At the DD-r2SCANH level, Cs3RbCu2P2 [Pm] shows a calculated band gap of 1.83 eV. At the MS0 level, In3Al2P3As2 [R3m] shows a calculated band gap of 1.10 eV. According to HSE, Mn2NiPt9 [P-3m1] (+2.4% biaxial strain in the (0001) plane) has a calculated band gap of 0.00 eV. At the optB88-vdW level, Rh3Ir [Pm-3m] (under uniaxial strain of +1.5% in the [001] direction) shows a calculated band gap of 0.00 eV. According to AM05, HfZr3P2 [I4mm] has a calculated band gap of 0.00 eV. At the mBEEF level, Ca2LaNbO6 [R3] (under 8 GPa) shows a calculated band gap of 4.35 eV. According to HSE, Mg2KInS4 [I-42m] has a calculated band gap of 3.40 eV. At the M08-HX level, MnIn2S2Se2 [P1] (constrained to the MnGa2S2Se2 lattice) shows a calculated band gap of 4.38 eV.